Σ19 (331)[1-10] symmetric tilt grain boundary in rock-salt ZrN / r2SCAN meta-GGA / shortest N–N interatomic distance: 3.03 Å / minimum N-Zr internuclear distance: 2.13 Å / shortest Zr–Zr interatomic distance: 2.96 Å
CH3CH2NHCH3 on Ru(10-15) / RPBE//rev-vdW-DF2 (remark: the same calculation in rev-vdW-DF2 missed its lab check on binding energies) / G_ads (harmonic), 10 Pa, 200 °C: 0.66 eV / G_ads (harmonic), 10 Pa, 300 °C: 0.93 eV / G_ads (harmonic), 10 Pa, 400 °C: 1.19 eV
La2O3 (P-3m1), A-type structure, in shear on (10-11) along [-12-10], other stresses relaxed / r2SCAN meta-GGA (remark: the indices depend on the axes' setting, which may be turned 180° about c from the usual one) / ΔV/V_0 at shear strain γ = 1.4%: 0.0 % / ΔV/V_0 at shear strain γ = 3.5%: 0.1 % / ΔV/V_0 at shear strain γ = 7%: 0.5 % / ΔV/V_0 at shear strain γ = 10.5%: 1.0 % / ΔV/V_0 at shear strain γ = 14%: 1.8 % / ΔV/V_0 at shear strain γ = 17.5%: 2.7 %
bare α-Al2O3(0001), band of the antisymmetric deformation of CH3 bonded to N (mixed with the antisymmetric deformation of CH3 bonded to Si; 4 modes per cell) at the reacting site after the step SiMe3(NMe2) → SiMe3* + NMe2*, 1.4 nm² cell / r²SCAN+rVV10 (remark: the product may have lower forms) / relative contribution of the named vibration to the band: 74 %
amorphous InGaO_x (In/Ga = 1/2), O atom (bonded to 3 In and 1 Ga at 1.82 to 2.49 Å), defect-free, melt-quenched sample 1 / r²SCAN with semicore states (remark: such values missed their lab check; a learned potential made the glass) / oxygen-17 quadrupolar coupling C_Q: -1.52 MHz
clean Co(0001) surface, surface Co atom (bonded to 9 Co, and to C of the adsorbate; 0.1 Å above the adsorbate-free surface's top heavy atom; one of 2 alike) beside intact adsorbed aniline, adsorption density 1.19 nm⁻² / PBEsol ΔSCF on r²SCAN+rVV10 geometries (remark: its lab check passed, but had no case like this; about the mean of a spin-split line) / ΔE_B(Co 2p3/2) relative to the substrate line: -0.14 eV
hydrogen-terminated silicon (111) surface with a single hydrogen atom on every outermost silicon atom, ordered monolayer of the alkene C12H7F17 (Si-H* + R-CH=CH2 → Si-CH2CH2R*, R = 1H,1H,2H,2H-perfluorodecyl), 3.13 molecules per square nanometre, with 2 in the computational cell / optB88-vdW on rev-vdW-DF2 geometries (remark: this kind of calculation missed its lab check; such changes were mostly too negative) / vacuum level shift ΔE_vac on coating, excluding band bending: 0.67 eV
abstraction reaction NbBr5 + CH3 → NbBr4 + CH3Br in the gas phase / PW6B95-D3(BJ)//ωB97X-D3(BJ) (remark: the same calculation in ωB97M-V missed its lab check on activation energies) / ΔH‡ (298 K, doublet path, vs. separated reactants): -2.2 kJ/mol
gas-phase DEA reaction MoO2(OH)2 + e⁻ → MoO(OH)2 + O⁻ / B2GP-PLYP-D3(BJ)//ωB97X-D3(BJ) (remark: not checked against measurements; a ground state's spin is unsure) / 0 K thermochemical threshold energy: 5.44 eV
a single Mo adatom on Ir(111) under 1.5% of biaxial compression / RPBE (remark: not checked against measurements) / lowest hopping diffusion barrier: 0.515 eV
P on the Sc sublattice at the Σ3 (112)[1-10] symmetric tilt GB of Cu3Au-structured Al3Sc, 1 solute atom per 1.64 nm² / RPBE (remark: not checked against measurements; the cut leaves faces that lie above the crystal's plain ones) / effect of solute on work of separation, per solute atom, Rice-Wang (positive = cohesion-enhancing, negative = embrittling), ground-state solute site on either fracture surface: -1.22 eV
polar orthorhombic (Pca21) HfO2 with Co on 9.38% of the cation sites and compensating vacancies on 4.69% of the O sites, stress-free, Hf29Co3O61 SQS supercell, one configuration / r2SCAN meta-GGA (remark: not checked against measurements) / bulk modulus K (VRH): 201 GPa / shear modulus (Voigt–Reuss–Hill average): 90 GPa
underdense amorphous InGaZnO4 of density 5.24 g/cm³, O atom (bonded to 1 In, 1 Ga and 1 Zn; 2.56 Å from the defect) at an O vacancy holding one H (charge -1; as H on metal; the missing O was bonded to 1 In, 1 Ga and 1 Zn; nearest metals Zn at 1.5 Å, Ga at 1.9 Å, In at 2.2 Å, Zn at 2.7 Å and In at 3.1 Å) / LAK on r²SCAN geometries (remark: such values missed their lab check; a learned potential made the glass; metals trap two of the electrons, and in HSE06 such forms are almost never as stable as charge +1) / oxygen-17 quadrupolar coupling C_Q: 4.96 MHz
gas-phase dissociative ionization e⁻ + ZrCl2(OtBu) → ZrCl2 + OtBu⁺ (rearranged) + 2 e⁻ / B2GP-PLYP-D3(BJ)//ωB97X-D3(BJ) (remark: not checked against measurements) / 0 K thermochemical threshold energy: 11.37 eV
isolated neutral Mg–Cd atom pair, unrestricted formalism, lowest electronic state obtained / scalar-relativistic CCSD(T) (remark: unlike r2SCAN's) / 2M_S at R = 0.45 Å: 0.00 / 2M_S at R = 1.5 Å: 0.00 / 2M_S at R = 1.6 Å: 0.00
MoOBr adsorbed on Mo/N-terminated β-Mo2N(001) / detailed balance with unit sticking on rev-vdW-DF2 (remark: this method missed its lab check on binding energies) / log10 k_des (s⁻¹) at 200 °C: -44.1 / log10 k_des (s⁻¹) at 300 °C: -33.1 / log10 k_des (s⁻¹) at 400 °C: -25.4
Al(N(CH3)2)Cl2(ad) dissociation to AlCl2(ad) + N(CH3)2(ad) over Al3Ta(110) (Al termination) / harmonic transition-state theory on RPBE//rev-vdW-DF2 / log10(k_f/s⁻¹) at 200 °C: 2.3 / log10(k_f/s⁻¹) at 300 °C: 4.3 / log10(k_f/s⁻¹) at 400 °C: 5.7 / base-10 logarithm of the per-site reverse rate constant in s⁻¹ at 300 °C and unit coverages: 7.8 / log10 of the reactive uptake coefficient per gas-surface collision at T = 300 °C: -1.3
clean W(110) surface, N atom (bonded to 2 H and C, and to W of the surface) of intact adsorbed aniline, adsorption density 0.88 nm⁻² / RPBE ΔSCF on r²SCAN+rVV10 geometries (remark: its lab check passed, but had no case like this) / N 1s XPS peak position on a Fermi-referenced binding-energy scale calibrated with one measured line: 400.51 eV
free-standing Hf0.5Zr0.5O2 slab (parent phase: non-polar orthorhombic Pbcn, orientation: (110), cation layers: 6), orientation given in the axes of a 5.0 × 5.7 × 5.2 Å cell, Hf planes alternating with Zr planes, both faces clean / r²SCAN+rVV10 (remark: not checked against measurements) / average net cation charge from Bader analysis in cation layer 1 from the surface, mean of both surfaces: 2.63 e / average net cation charge from Bader analysis in cation layer 2 from the surface, mean of both surfaces: 2.68 e / average net cation charge from Bader analysis in cation layer 3 from the surface, mean of both surfaces: 2.68 e
Si–Cl bond cleavage by HF2⁻ in aqueous solution in the Si(OSiH3)3-Cl cluster model of SiO2 with residual Cl, with 3 extra explicit water molecules and 1 M etchant, via an associative route / r²SCAN-D4/SMD//B3LYP-D4 (remark: this method missed its lab check; the change with temperature is unreliable) / common logarithm of the transition-state theory (TST) rate per bond per second in 1 molar etchant at 80 °C: 5.6
amorphous In-Zn oxide (In:Zn = 1:2), O atom (bonded to 2 In and 2 Zn; 3.81 Å from the defect) at an O vacancy (charge 0; the missing O was bonded to 2 In and 2 Zn; nearest metals In at 1.5 Å, Zn at 1.9 Å, In at 2.6 Å, Zn at 3.0 Å and Zn at 3.0 Å) / LAK on r²SCAN geometries (remark: such values missed their lab check; a learned potential made the glass; the sign means little, as η is near 1) / oxygen-17 quadrupolar coupling C_Q: -0.93 MHz
antipolar orthorhombic (Pbca) ZrO2 with Te on 12.5% of the cation sites, stress-free, one quasi-random Zr28Te4O64 cell / r²SCAN+rVV10 (remark: not checked against measurements) / ΔE vs. Pca2_1: 13.1 meV per formula unit
dissociative electron ionisation of isolated W(CO)5(NH3) (products: W(CO)4(NH3), CO⁺, 2 e⁻) / ωB97M-V//ωB97X-D3(BJ) (remark: not checked against measurements) / 0 K thermochemical threshold energy: 15.92 eV
amorphous SiO2 with 4.1 OH/nm², band of the antisymmetric C-H stretch of CH3 bonded to N (the lower in wavenumber of 2 such; one mode per cell) at the reacting site after the step O-H* + SiMe3(NMe2) → O-SiMe2(NMe2)* + CH4, 1.5 nm² supercell / rev-vdW-DF2 (remark: not checked against measurements; one small patch, and a learned potential made the glass; the product may have lower forms) / IR band intensity per simulation cell (electric field along the surface normal): 3.5 km/mol